Simulation summary

Within r2SCAN+U, monoclinic V6Na2O15 in P2_1/m (element: Na) is found to have an average voltage for complete sodium deintercalation of 3.57 V.